Computed values

When the point defect Ir_Si in 4H-SiC (space group P6₃mc, hexagonal) (4H polytype, charge -2, spin 3/2, on the hexagonal site of Si, about C3v symmetry, nucleus: C with 3 Si at 1.82 to 1.83 Å and 1 Ir at 2.06 Å, 2.06 Å from the atom with the most spin, mean of 3 alike) is calculated with r2SCAN on HSE06 geometries, the net spin on the atom (in its Voronoi cell) is 0.181 electrons.
When the Sr_Hf–W_Hf complex in monoclinic HfO₂ (charge +1, spin 1/2, about C1 symmetry, nucleus: Hf with 7 O at 2.02 to 2.24 Å, 3.08 Å from the atom with the most spin) is calculated with HSE06 (remark: this charge is never the stable one), the net spin on the atom (in its Voronoi cell) is -0.005 electrons and the net d spin on the atom (in its PAW sphere) is -0.004 electrons.
When the Bi_Si–Se_Si complex in Si (charge 0, spin 1/2, about C3v symmetry, nucleus: Si with 4 Si at 2.36 Å, 4.45 Å from the atom with the most spin, mean of 3 alike) is calculated with DD-PBE0 on HSE06 geometries (remark: probably depends on the cell's size), the net spin on the atom (in its Voronoi cell) is 0.002 electrons.
When the point defect Fe_C in diamond (C) (charge -1, spin 1/2, about C3v symmetry, nucleus: C with 4 C at 1.52 to 1.55 Å, 3.84 Å from the atom with the most spin, mean of 3 alike) is calculated with r2SCAN on HSE06 geometries, the net spin on the atom (in its Voronoi cell) is 0.018 electrons.
When Ga on Ge's site next to a vacancy of Ge in diamond-cubic Ge (space group Fd-3m) (at the measured lattice, charge -2, spin 1/2, about Cs symmetry, nucleus: Ge with 4 Ge at 2.45 to 2.47 Å, 4.3 Å from the atom with the most spin, mean of 2 alike) is calculated with HSE06 (remark: probably depends on the cell's size; sensitive to the k-mesh), the net spin on the atom (in its Voronoi cell) is 0.034 electrons, the net s spin on the atom (in its PAW sphere) is 0.002 electrons, the net p spin on the atom (in its PAW sphere) is 0.019 electrons and the net d spin on the atom (in its PAW sphere) is 0.001 electrons.
When Mg on Ga's site next to Mg on Ga's site in zinc-blende GaP (space group F-43m) (charge -1, spin 1/2, about C2v symmetry, nucleus: P with 4 Ga at 2.36 to 2.37 Å, 7.71 Å from the atom with the most spin, mean of 2 alike) is calculated with DD-PBE0 on HSE06 geometries (remark: probably depends on the cell's size), the net spin on the atom (in its Voronoi cell) is 0.025 electrons.
We ran PBEsol on HSE06 geometries on the Fe_Ga–Sn_Ga complex in GaN (charge +1, spin 5/2, about Cs symmetry, nucleus: Sn with 4 N at 2.03 to 2.04 Å, part of the defect, 3.24 Å from the atom with the most spin) and found that its net spin on the atom (in its Voronoi cell) is 0.012 electrons.
When the Ti_Hf–V_Si complex in hafnon (HfSiO₄) (charge -3, spin 1/2, about Cs symmetry, nucleus: Ti with 6 O at 1.75 to 2.39 Å, part of the defect, 3.73 Å from the atom with the most spin) is calculated with r2SCAN on HSE06 geometries, the net spin on the atom (in its Voronoi cell) is 0.002 electrons.
We ran HSE06 on the Ca_Zr–Cl_O complex in monoclinic ZrO₂ (charge -2, spin 1/2, on the O site with 3 Zr at a mean 2.09 Å, about C1 symmetry, nucleus: Zr with 7 O at 2.06 to 2.29 Å, 5.56 Å from the atom with the most spin) and found that its net spin on the atom (in its Voronoi cell) is 0.005 electrons, its net s spin on the atom (in its PAW sphere) is 0.001 electrons and its net d spin on the atom (in its PAW sphere) is 0.004 electrons.
When the Si_Hf–Oᵢ complex in HfZrO₄ (space group Pc, monoclinic) (polar orthorhombic phase, Hf and Zr in alternate (001) planes, charge -1, spin 1/2, about C1 symmetry, nucleus: Zr with 8 O at 2.10 to 2.39 Å, 2.14 Å from the atom with the most spin) is calculated with HSE06 (remark: this charge is never the stable one), the net spin on the atom (in its Voronoi cell) is -0.014 electrons, the net s spin on the atom (in its PAW sphere) is -0.003 electrons, the net p spin on the atom (in its PAW sphere) is -0.001 electrons and the net d spin on the atom (in its PAW sphere) is -0.010 electrons.
We ran PBEsol on HSE06 geometries on the point defect Zn_Y in bixbyite Y₂O₃ (charge +2, spin 3/2, on the Y site with 6 O at a mean 2.28 Å, about C3 symmetry, nucleus: Y with 6 O at 2.22 to 2.33 Å, 2.3 Å from the atom with the most spin, mean of 3 alike) (remark: a lower, rearranged state exists; the ground state is unsure) and found that its net spin on the atom (in its Voronoi cell) is -0.007 electrons.
We ran DD-PBE0 on HSE06 geometries on the Si_In–Zn_In complex in c-In₂O₃ (charge +1, spin 1/2, on the In site with 6 O at a mean 2.19 Å and the In site with 6 O at a mean 2.19 Å, about C1 symmetry, nucleus: Si with 4 O at 1.65 to 1.68 Å, part of the defect, 2.63 Å from the atom with the most spin) (remark: a lower, rearranged state exists) and found that its net spin on the atom (in its Voronoi cell) is -0.009 electrons.
When the point defect Cd_Si in α-quartz SiO₂ (charge +1, spin 3/2, about C1 symmetry, nucleus: Si with 4 O at 1.59 to 1.66 Å, 3.78 Å from the atom with the most spin) is calculated with HSE06 (remark: a lower, rearranged state exists), the net spin on the atom (in its Voronoi cell) is -0.010 electrons, the net s spin on the atom (in its PAW sphere) is -0.004 electrons and the net p spin on the atom (in its PAW sphere) is -0.010 electrons.
When the point defect Tc_Al in sapphire (Al₂O₃) (charge -1, spin 1/2, about C3 symmetry, nucleus: Tc with 6 O at 2.07 to 2.10 Å, part of the defect and with the most spin) is calculated with HSE06, the net spin on the atom (in its Voronoi cell) is 0.823 electrons, the net s spin on the atom (in its PAW sphere) is 0.003 electrons, the net p spin on the atom (in its PAW sphere) is 0.003 electrons, the net d spin on the atom (in its PAW sphere) is 0.749 electrons and the net f spin on the atom (in its PAW sphere) is 0.001 electrons.